Simulation summary

Al1 Nb1 Pd1 (Cmcm)
functional: DFT (r2SCAN)
real dielectric function ε_1(633 nm): -4.6
Im(ε) at 633 nm: 18

Ag4Au4Bi (I4/mmm)
functional: DFT (r2SCAN)
real dielectric function ε_1(633 nm): -18
Im(ε) at 633 nm: 19

B4 Ir4 Mg1 (P4_2/n)
functional: DFT (r2SCAN)
real dielectric function ε_1(633 nm): 8.7
Im(ε) at 633 nm: 14

Ir3 La2 Pt1 Si4 (P-4m2)
functional: DFT (r2SCAN)
real dielectric function ε_1(633 nm): -4.4
Im(ε) at 633 nm: 13

Pd1 Ta1 Te5 (Cmcm)
functional: r2SCAN+rVV10
real dielectric function ε_1(633 nm): 0.94
Im(ε) at 633 nm: 15

As2 S3 Sb1 Y6 (C2/m)
functional: DFT (r2SCAN)
real dielectric function ε_1(633 nm): 3.4
Im(ε) at 633 nm: 3.2

BaAu4In2Ga (R-3m)
functional: DFT (r2SCAN)
real dielectric function ε_1(633 nm): -9.5
Im(ε) at 633 nm: 25

Cu1 Sc5 Zn4 (P4/mmm)
functional: DFT (r2SCAN)
real dielectric function ε_1(633 nm): 1.1
Im(ε) at 633 nm: 15

B8 Mg1 Ta3 (P6/mmm)
functional: DFT (r2SCAN)
real dielectric function ε_1(633 nm): -7.0
Im(ε) at 633 nm: 18

Rh2 Si2 U1 (I4/mmm)
functional: DFT (r2SCAN)
real dielectric function ε_1(633 nm): -1.7
Im(ε) at 633 nm: 22

MgPd4GaAl2 (R-3m)
functional: DFT (r2SCAN)
real dielectric function ε_1(633 nm): -8.3
Im(ε) at 633 nm: 2.5

Au1 Rh1 Ta2 (P4/mmm)
functional: DFT (r2SCAN)
real dielectric function ε_1(633 nm): -5.5
Im(ε) at 633 nm: 25

Ga2 Y2 Zn3 (C2/m)
functional: DFT (r2SCAN)
real dielectric function ε_1(633 nm): -0.84
Im(ε) at 633 nm: 21

Cu1 Pd1 Rh1 Zn1 (F-43m)
functional: DFT (r2SCAN)
real dielectric function ε_1(633 nm): -4.6
Im(ε) at 633 nm: 20

Au1 Mn1 Pd1 Zn1 (I-4m2)
functional: DFT (r2SCAN)
real dielectric function ε_1(633 nm): -6.4
Im(ε) at 633 nm: 14

In3 Pd1 Si2 Y3 (P-62m)
functional: DFT (r2SCAN)
real dielectric function ε_1(633 nm): 6.1
Im(ε) at 633 nm: 23